When the point defect I_Se (site 3 of 5) in triclinic Pb2Sn4SSe5 [P1] (1 of 10 replaced) is calculated with DFT-r2SCAN, the ΔE_sub is 0.79 eV.

We ran PET-OMAD-S+D3(BJ) (machine-learned potential) on the point defect Ga_Ge (site 3 of 5) in trigonal Sn6Ge5Si5 [P3m1] (1 of 15 replaced) and found that its ΔE_sub is 0.19 eV.

We ran BEEF-vdW on Hg substituting for Zn in Ba2ZnAl2 [C2/m] (1 in 7) (remark: doubtful: it includes the strain energy of another functional's geometry) and found that its ΔE_sub is 0.13 eV.

We ran SevenNet-l3i5 (machine-learned potential) on the point defect Hf_Zr (site 2 of 3) in trigonal Zr3S2Te4 [P3m1] (1 of 12 replaced) (remark: doubtful: it includes the strain energy of another functional's geometry) and found that its ΔE_sub is 0.18 eV.

We ran r2SCAN+rVV10 on Mn substituting for Co in HfCo2Al5 [I4/mmm] (1 in 8) (remark: doubtful: it includes the strain energy of another functional's geometry) and found that its ΔE_sub is 0.54 eV.

We ran DFT-HSE06 on the point defect Co_Ti in 1T-TiS2 (1 of 9 replaced) (remark: doubtful: it includes the strain energy of another functional's geometry) and found that its ΔE_sub is 4.16 eV.

We ran DFT-PBEsol on the point defect Pb_Cu in stannite-type Cu2ZnSnS4 (1 of 10 replaced) and found that its ΔE_sub is 1.51 eV.

We ran DFT-HSE06 on the point defect Hf_Ca (next to 3 Ca, 1 Mg and 12 Pd) in rhombohedral Ca3MgPd8 [R3m] (1 of 12 replaced) (remark: doubtful: it includes the strain energy of another functional's geometry) and found that its ΔE_sub is 0.84 eV.

We ran DFT (LDA) on the point defect Ni_Cu in θ-CuGa2 (1 of 8 replaced) (remark: doubtful: it includes the strain energy of another functional's geometry) and found that its ΔE_sub is -0.79 eV.

We ran PET-MAD-S 1.6 (machine-learned potential) on the point defect Te_Sn in antiperovskite Ca3SnO [Pm-3m] (1 of 7 replaced) and found that its ΔE_sub is -0.66 eV.

We ran r2SCAN+rVV10 on Cu substituting for Ru in SrRu2GeAs [I4mm] (1 in 10) and found that its ΔE_sub is 0.62 eV.

When the point defect Pb_Sn (site 3 of 3) in trigonal Sn3Ge2Si7 [P3m1] (1 of 9 replaced) is calculated with DFT-PBEsol, the ΔE_sub is 0.77 eV.